| Formula | Space group | Method | Theoretical band gap [eV] |
|---|---|---|---|
| KZn2F5 | Cmmm | HSE | 5.9 |